Calculated properties

compound  space group  system  theory  remark  ionization potential (IP) [eV]
ordered GaSe$_{0.5}$S$_{0.5}$  P$\bar{3}$m1  2D form, 1L nanosheet  rev-vdW-DF2  doubtful  6.12